DFT results

Crystal	Symmetry	Method	Remark	Theoretical optical gap by G0W0 and the Bethe-Salpeter equation [eV]	Energy of the lowest direct exciton by G0W0 and the Bethe-Salpeter equation [eV]
Zn2InSbO6	R3	G0W0 with the Wannier-Mott model (from r2SCAN)	with the binding by the Wannier-Mott model	3.38	3.38